Simulation summary

Calculations on tetragonal NiCu2GeP4 (space group I4/mmm) with r2SCAN+rVV10 yield a formation enthalpy of 0.11 eV/atom.
Calculations on Ru2CrGa (space group Fm-3m) (double counting: fixed, kelvin: 600) with PBEsol+DMFT at 600 K with a fixed double counting yield a percentage of magnetic-ion-derived states at the poorer edge of the DMFT gap E_g, reported as 0 if E_g is zero or set by a wide band of 0.00 %.